Formula  Space group  Case  Method  Remark  Result
4H-SiC  P63mc  N on C's site next to a vacancy of Si, on the hexagonal site of C and the quasi-cubic site of Si, net spin 1 μB at charge 0 and 2 μB at charge -1  HSE06 + one-dimensional multiphonon theory  may be a broken-symmetry spin state; other routes probably dominate; depends on where the coupling is taken; such values missed their lab check badly, and real capture can be far faster  direct NMP hole capture cross section, 300 K, charge state -1 2.6e-21 cm²; direct NMP hole capture cross section, 150 K, charge state -1 2.8e-21 cm²; direct NMP hole capture cross section, 450 K, charge state -1 4.7e-21 cm²; Cp (300 K, direct multiphonon capture, defect charge q = -1 before capture) 2.4e-14 cm³/s; apparent activation energy Eσ for hole capture at charge -1, from the cross-section near 300 K 0.02 eV
the transition state of the gas-phase silylation Pt(acac)2 + SiHCl3 → Pt(SiCl3)(acac) + Hacac  -  singlet path, step 2 of 2; Hacac: acetylacetone (enol), acac: acetylacetonate  ωB97X-D3(BJ)  -  d(H–O) for the bond formed by the reaction 1.87 Å; H–O Mayer BO (bond made in the reaction) 0.06
transition state in the aqueous cleavage of the Si-O bond of Si(CH3)2-O in the ring Si(CH3)2O(SiH2O)3 (a cluster model of a low-k organosilicate) by HF with H3O⁺  -  3 further explicit waters, etchant at 1 mol/L, its parts already together, direct path with no adduct; at this point: Si-F forms, Si-O breaks and 3 H transfers  B3LYP-D4/C-PCM  -  interatomic distance r(Si-O) for the bond to the departing group 1.938 Å; absolute value of the imaginary frequency 442 cm^-1; internuclear distance of the nascent Si–F bond 1.867 Å; angle between the forming bond and the leaving-group bond 175 °
SiO2 on GaN(1-100)  -  N atom (bonded to 4 Ga at 1.88 to 2.01 Å; 3.3 Å from the defect's centre; 3.4 Å into the GaN from the interface) at an N vacancy (charge +3; 4.4 Å into the GaN from the interface) in a stack  HSE06 ΔSCF  atoms' shifts narrowly missed their lab check; one small model of the interface  ΔBE(N 1s) vs. the interior average of defect-free GaN 1.62 eV
amorphous Ga-Zn-O with Ga:Zn = 5:1  -  O atom (bonded to 2 Ga and 1 Zn at 1.83 to 1.94 Å), pristine structure from quench run 4  HSE06 on r2SCAN geometries  such values missed their lab check; a learned potential made the glass  ¹⁷O quadrupole coupling constant (C_Q) 4.98 MHz
H-passivated Si(110)  -  reaction H* + H* → H2(g) (recombinative desorption) at two top atoms that face each other across a trough (Ge-H and Ge-H), 1.25 nm² supercell  RPBE//r2SCAN+rVV10  r2SCAN+rVV10 missed its lab check on barriers  activation barrier 1.68 eV; barrier for the back reaction of the adsorbed products 0.26 eV
amorphous Ga-Zn oxide (Ga:Zn = 2:1)  -  O atom (bonded to 3 Ga; 2.74 Å from the defect) at an O vacancy (charge +2; the missing O was bonded to 3 Ga; nearest metals Ga at 2.3 Å, Ga at 2.4 Å, Ga at 2.7 Å, Zn at 2.9 Å and Ga at 3.1 Å)  HSE06 on r2SCAN geometries  such values missed their lab check; a learned potential made the glass; includes a lasting rearrangement of the glass  ¹⁷O quadrupole coupling constant (C_Q) 5.85 MHz
B substituting for Si at the Σ9 (221)[1-10] symmetric tilt grain boundary in diamond-cubic Si  -  defect charge -1, 1 atom per 1.33 nm² of GB plane  DD-PBE0  not checked against measurements; no finite-size charge correction  lowest segregation energy, referenced to a substitutional site in bulk Si (negative values favour segregation) -0.18 eV
amorphous HfO2 with 6.7 OH groups/nm²  -  surface Hf atom (bonded to 6 O, and to O of the adsorbate; 3.3 Å below the adsorbate-free surface's top heavy atom) beside intact adsorbed Co(CO)3(NO), adsorption density 0.84 nm⁻²  r2SCAN on r2SCAN+rVV10 geometries  one small patch, and a learned potential made the glass  ground-state QTAIM charge of Hf 2.62 e
O3/GaN(10-10) with Ga–F capping on every top Ga and N–H capping on every top N  -  associative (non-dissociative) adsorption at 1.01 nm⁻²  r2SCAN+rVV10  -  net Bader charge of the adsorbate 0.00 e; VL shift upon adsorption -0.35 eV
CuLaP2Se6 monolayer, CuInP2S6 structure type  -  P↑, relaxed from a polar initial configuration  r2SCAN+rVV10  not checked against measurements; another form is lower than the polar one  vacuum-aligned VBM at Γ (upper-side vacuum) -5.879 eV; K-point conduction-band minimum (CBM) measured from the upper-surface vacuum level -4.098 eV
sublimation Ti2(dmap)2(OiPr)6(s) → Ti2(dmap)2(OiPr)6(g)  -  hypothetical molecular crystal built by substitution in the Zr analogue's structure, P-1, 2 f.u. in the primitive cell, crystallographic disorder replaced by an ordered arrangement  r2SCAN+rVV10//rev-vdW-DF2  the same calculation in rev-vdW-DF2 missed its lab check on differences between like compounds; the molecule's bonding changes as it leaves the crystal  E_sub (no ZPE or thermal corrections) 152.7 kJ/mol; latent heat of sublimation at 298 K, estimated by subtracting 2RT from the static energy 147.8 kJ/mol
c-BN  -  vanadium atom occupying a B lattice site, charge -1, spin 3/2, about C3v symmetry, nucleus: B with 4 N at 1.50 to 1.59 Å, 2.57 Å from the atom with the most spin, mean of 3 alike  PBEsol on HSE06 geometries  the sign means little, as η is near 1  ¹¹B nuclear quadrupole coupling eQV_zz/h 0.44 MHz
YSi  Cmcm  Cl at an interstitial site  DFT (r2SCAN)  not checked against measurements  E_f − E_f,min for Cl sites, Si-rich limit bounded by zero native defect formation energy 0.68 eV
Ge-I  -  Bi substitutional, charge state +1  HSE06 (partly with r2SCAN force constants) + T-matrix  not checked against measurements  lowest resonant phonon-scattering frequency, sharp or broad, from the scattering phase shifts 1.7 THz
α-quartz SiO2  P3221  B on Si's site next to P on Si's site, net spin 1 μB at charge -1 and 0 μB at charge -2, in a metastable form at charge -2  hybrid DFT (HSE06)  one charge is never the lowest (negative U); the pair isn't bound at some charges; such energies were too low in their lab check  vertical photoionisation energy for electron release from charge state -2 3.73 eV; vertical transition energy for radiative hole capture, initial charge state -2 4.10 eV
monoclinic ZrO2  -  complex formed by F at an interstitial site and a Nb atom occupying a Zr lattice site, charge -2, spin 1, about C1 symmetry, nucleus: Zr with 7 O at 2.03 to 2.30 Å, 3.39 Å from the atom with the most spin  hybrid DFT (HSE06)  hardly checked against measurements for such a metal; the isotropic part lacks core polarization  b(⁹¹Zr) (axial hf coupling, A∥ = a + 2b) 0.23 MHz
pristine In0.5Ga0.5As (110) facet  -  Cl atom (bonded to Cl) of intact adsorbed Cl2, adsorption density 0.69 nm⁻²  HSE06 ΔSCF on r2SCAN+rVV10 geometries  its lab check passed, but had no case like this; the alloy is an ordered stand-in; at best metastable, as a reacted form is lower; less sure, as electrons probably drifted into a level that the hole pulls down  Cl 2p3/2 core-level binding energy (CLBE, from the surface's pre-adsorption vacuum level, aligned to one measured peak) 201.27 eV
MoSi2  I4/mmm  isolated 1.13 nm thick (110) slab, 5-atomic-layer slab, ordered Cl adsorption on the top side at a coverage of 5.6 × 10¹⁴ atoms/cm², conduction along [1-1-1] at 300 K  PBEsol on rescaled r2SCAN geometries  not checked against measurements  ballistic conductance normalised to width 5.91 G₀/nm; conductance per unit cross-section in the ballistic limit 0.405 ×10¹⁵ S/m²; specific ballistic conductance (G/A) divided by its bulk value 2.60; conductivity ratio σ/σ_bulk assuming equal, constant relaxation times 1.59; G_bal/G_bal,clean along the same crystal direction 1.18
Ir atom dissolved interstitially in amorphous Ta2O5  -  in the 0 charge state, mean over the most stable site of each cell  DFT (r2SCAN)  a learned potential made the glass  Ir Bader charge 0.23 e; total magnetisation 1 μ_B
wurtzite AlN  P63mc  complex formed by the Al vacancy and a Sc atom occupying an Al lattice site, charge 0, spin 3/2, about Cs symmetry, nucleus: Al with 4 N at 1.87 to 1.89 Å, 1.87 Å from the atom with the most spin, mean of 2 alike, the lower in isotropic coupling's size of 2 such  PBEsol on HSE06 geometries  -  quadrupole coupling constant CQ(²⁷Al) -2.80 MHz; Voronoi atomic spin population ρ 0.002 electrons
a 6-atom Bi cluster on bare TiC(100)  -  lowest form found, unreacted with the surface  DFT (PBEsol)  the same calculation in r2SCAN+rVV10 missed its lab check; a larger cell may hold a lower, longer shape  energy gain per atom on clustering of isolated adatoms (positive if clustering is favourable) 0.53 eV; detachment energy of one atom to an isolated adatom 0.43 eV; average binding energy per atom of the supported cluster, free-atom reference (positive = bound) 3.19 eV; dissociation energy into adsorbed 4-atom and 2-atom clusters -0.11 eV; dissociation energy into adsorbed 3-atom and 3-atom clusters 0.09 eV
unterminated a-InGaZnO4 slab  -  etch step *GaF + HF(g) → *GaF-F + H (on 1 O), where F is shared with In (HF splitting its H-F bond; once the site has reacted with 1 HF), at a site with one Ga that starts bonded to O at 1.87, O at 1.89, O at 1.90, O at 1.94 and F at 2.20 Å, 1.16 nm² cell  r2SCAN+rVV10  one patch of a glass that a learned potential made; the product is barely a minimum; the reference surface relaxed to a lower form  zero-point energy difference, product minus isolated reactants 0.11 eV
W(OH)2Cl3 + H2O → W(OH)3Cl2 + HCl (gas-phase protonolysis)  -  -  CCSD(T)//ωB97X-D3(BJ)  the same calculation in ωB97M-V missed its lab check on transition metals' reaction enthalpies; strong spin-orbit coupling is left out  ΔH_rxn at 298 K 5.2 kJ/mol
pristine GaAs (110) facet  -  F atom (bonded to Ga of the surface; one of 2 alike) of reacted SF6 (split into F3S (with no bond to the surface) and 3 × F (on Ga)), adsorption density 0.74 nm⁻²  r2SCAN on r2SCAN+rVV10 geometries  other products may be lower  ground-state QTAIM charge of F -0.71 e; Bader charge on F in the core-hole state, including the charge of the hole -0.03 e; core-hole-induced increase in the adsorbate's Bader electron count (overestimates CT) 0.23; full span of initial-state F 1s XPS shifts within the set of like atoms (highest − lowest) 0.06 eV
cubic InAs  F-43m  B at an interstitial site, q = +1, without phonon-carrier scattering  r2SCAN + T-matrix and Boltzmann transport  this method missed its lab check on dopants that give free carriers; the defect's scattering is probably a little low; the host's gap nearly or wholly closes in this functional  lattice thermal conductivity κL (300 K, 1e17 defects/cm³) 24.0 W m⁻¹ K⁻¹; κph (T = 300 K, n_def = 1 × 10¹⁸ cm⁻³) 23.0 W m⁻¹ K⁻¹; lattice thermal conductivity at room temperature for a defect concentration of 1 × 10¹⁹ cm⁻³ 18.1 W m⁻¹ K⁻¹; lattice contribution to the thermal conductivity at room temperature with 1 × 10²⁰ defects per cm³ 10.4 W m⁻¹ K⁻¹; phonon thermal conductivity at room temperature and a defect density of 1 × 10²¹ cm⁻³ 4.77 W m⁻¹ K⁻¹
amorphous In-Zn-O with In:Zn = 1:1  -  In atom (bonded to 5 O; to 6 O without the defect; 2.88 Å from the defect) at an O vacancy (charge 0; the missing O was bonded to 3 In and 1 Zn; nearest metals Zn at 1.6 Å, In at 2.0 Å, In at 2.0 Å, In at 2.9 Å and In at 3.1 Å)  DFT (r2SCAN)  not checked against measurements; a learned potential made the glass; with the core hole its sign may differ  In 1s binding energy shift without final-state effects, relative to the In average in the defect-free film 0.24 eV; ΔEB(In 1s, initial state) with respect to the same site in the defect-free cell 0.12 eV
amorphous Ga2O3 network  -  one Kr atom, energetically preferred site in one glass model, centered 2.22 Å from the nearest atom of the unperturbed network, closest approach Kr–O at 2.75 Å  PBE0-D3(BJ) on r2SCAN+rVV10 geometries  not checked against measurements; a learned potential made the glass  insertion energy (from the gas phase, negative when bound) 1.53 eV
attack of H2O2 on the oxidized hafnium nitride surface model Hf(OH)3-NHHf(OH)3 in water that cleaves Hf–N and leaves O–O intact  -  with 3 extra explicit water molecules and 1 M etchant, route where the new group first attaches to the metal  ωB97M-V/SMD//B3LYP-D4  this method missed its lab check; the metal has fewer neighbors than in many solids, so may react far more easily than its film; the metal may hold too few waters; ωB97M-V's barriers on metals are below measured ones; forms with a further bridge, which can be much lower, were left out  Gibbs free energy of activation ΔG‡ at 25 °C for the greatest climb from the reactants or any previously reached minimum 68.6 kJ/mol; log10 of the pseudo-first-order Eyring rate constant per bond in s⁻¹ at 25 °C and 1 mol/L etchant 0.8
c-In2O3  -  complex formed by the In vacancy and a Ga atom occupying an In lattice site, lowest-energy configuration for each charge state  DD-r2SCAN  not checked against measurements  relaxation volume of the defect with charge 0 -5.9 Å3
amorphous mixed oxide of indium, gallium and zinc in the atomic proportions 3:1:2  -  O atom (bonded to 1 In and 3 Zn; to 1 In and 4 Zn without the defect; 2.74 Å from the defect) at an O vacancy with one H 2.8 Å away (charge -1; as H on metal; the missing O was bonded to 2 In, 1 Ga and 1 Zn; the metals nearest to the vacant site are In at 1.5 Å, In at 2.1 Å, Zn at 2.2 Å, Ga at 2.2 Å and Ga at 3.4 Å)  DFT (r2SCAN)  not checked against measurements; a learned potential made the glass; metals trap two of the electrons, and in HSE06 such forms are almost never as stable as charge +1; without the cell's charged background, about 0.2 eV higher per unit of positive charge; with the core hole its sign may differ  O 1s binding energy shift without final-state effects, relative to the O average in the defect-free film -0.30 eV; ΔEB(O 1s, initial state) with respect to the same site in the defect-free cell -0.16 eV
gaseous Mo(vtms)(CO)4  -  name: tetracarbonyl(vinyltrimethylsilane)molybdenum  ωB97X-D3(BJ)  a structure keeps a stray imaginary mode  minimum center–ligand bond length r(Mo–C) 1.938 Å; largest Mo–C separation between centre and ligand 2.444 Å; minimum C-Mo-C angle 85 °; maximum C–Mo–C valence angle 169 °; smallest C-Mo-vtms angle 93 degrees; largest C-Mo-vtms angle 173 degrees